First-principles data

Within CCSD(T)//ωB97X-D3(BJ), the gas-phase DEA channel WCl4(OH) + e⁻ → WCl4 + OH⁻ (remark: not checked against measurements) is found to have a thermochemical threshold at 0 K of 1.76 eV.

An ordered monolayer of the thiol C7H8S (R-SH → RS* + ½ H2, R = benzyl) on clean Mo(110) single-crystal surface (2-molecule cell, 4.77 molecules/nm²) was studied in optB88-vdW on rev-vdW-DF2 geometries (remark: not checked against measurements; noisy by about 0.05 eV), where its surface work function prior to functionalisation equals 4.84 eV.